## In2IrMg4Pt in P-6m2
DFT-LDA results
density of states within about 0.2 eV of the Fermi level: 0.496 states/eV per atom

## O8Rb in P4/mmm, neutral H interstitial (H_{i}), 36-site supercell
r2SCAN+D3(BJ) results
density of states within about 0.4 eV of the Fermi level: 0.455 states/eV per atom

## strontium hydride iodide (SrHI) in P4/nmm, ultrathin sheet, 2-layer
HSE06+D3 results
ionization energy: 7.02 eV

## GaNiPdSc(110) in F-43m, 4.3 Å thick
PBEsol+DMFT results
largest lasting moment of a d shell in the paramagnet: 0.041 μB
largest instantaneous moment of a d shell: 0.984 μB
mass enhancement of the quasiparticles: 1.074

## Al3Zn, thin (110)-oriented layer, slab thickness ca. 8 Å, Miller indices {100} referred to the underlying cubic lattice
DFT-LDA results
density of states within about 0.2 eV of the Fermi level: 0.445 states/eV per atom

## V6IrNi in Pm-3, Au substituting for Ir, 1 in 4
GAM results
substitution energy: 2.26 eV

## chalcopyrite ZGP, Zn-site Cu (CuZn), 1/10 substitution
HSE06 hybrid DFT results
remark: doubtful: it includes the strain energy of another functional's geometry
substitution energy: 1.37 eV

## CoNiSi in Pnma, Co-site Mo (MoCo), 1/8 substitution
r2SCAN meta-GGA results
lattice constant a: 5.081 Å
lattice constant b: 3.669 Å
lattice constant c: 6.976 Å
mean distance from the doped site to its 13 nearest neighbours: 2.599 Å
change in volume per atom: 3.533 %

## pyrochlore erbium stannate
AK13 results
largest spin moment on one atom: 2.878 μB

## B4NbTi2 in Immm
r2SCAN meta-GGA results
lattice constant a: 3.061 Å
lattice constant b: 3.286 Å
lattice constant c: 13.82 Å

## RbHgF2Br in P21/m, (010) surface, 4.8 Å film
HSE06 hybrid DFT results
electron affinity: 2.98 eV

## AsCuHfSi(100) in P4/nmm, 3.6 Å thick
HSE06 hybrid DFT results
calculated band gap: 0.00 eV